According to TASK, near-interface oxygen vacancy in a-Al2O3/a-InGaZn4O7 (d = 2.6 Å from interface 2 into a-InGaZn4O7, local coordination 3 × In) (remark: one site in one model; a metastable level in HSE06; the glass itself may hold the carrier; not converged with the cell's size; a lower structure may be missing; the same calculation in HSE06 missed its lab check) has a transition level above valence band of amorphous InGaZn4O7 (+2/+1) of 1.65 eV.

At the HISS level, H_i near the a-HfO2/a-InGaZn4O7 interface (within amorphous HfO2, 5.8 Å off interface 2, attached to 1 O in charge state q = +1, to 2 Hf in charge state q = -1) (remark: one site in one model; a metastable level in HSE06; the same calculation in HSE06 missed its lab check) shows a transition level above valence band of amorphous InGaZn4O7 (0/-1) of 2.66 eV.